shorted MIM structure of (001)-oriented P4mm BaTiO3 with (110)-oriented, oxygen-terminated RuO2 plates, 11 cation planes thick, ending in BaO, rutile RuO2 strained to fit the film, single domain, polarity named as it started, planes counted from the interface that the polarization points away from | r²SCAN+rVV10 (remark: not checked against measurements; the film didn't stay uniform, so its phase and any polarization are only the starting ones; an interface reacted) | DOS at the Fermi level in cation layer 7 1.5e-06 per eV per cation | DOS at the Fermi level in cation layer 8 0.00014 per eV per cation | DOS at the Fermi level in cation layer 9 0.00010 per eV per cation | DOS at the Fermi level in cation layer 10 0.0030 per eV per cation | DOS at the Fermi level in cation layer 11 0.014 per eV per cation
short-circuited VN(001)/BaTiO3(001)/VN(001) heterostructure with BaTiO3 in the tetragonal P4mm phase, 16 cation planes thick, ending in TiO2 below and BaO above, rock-salt VN strained to fit the film, abrupt single-domain model, polarized toward the top interface, planes counted from the interface that the polarization points away from | r²SCAN+rVV10 (remark: not checked against measurements) | DOS at the Fermi level in cation layer 7 0.071 per eV per cation | DOS at the Fermi level in cation layer 8 0.00086 per eV per cation | DOS at the Fermi level in cation layer 9 0.061 per eV per cation | DOS at the Fermi level in cation layer 10 0.00077 per eV per cation | DOS at the Fermi level in cation layer 11 0.058 per eV per cation | DOS at the Fermi level in cation layer 12 0.00077 per eV per cation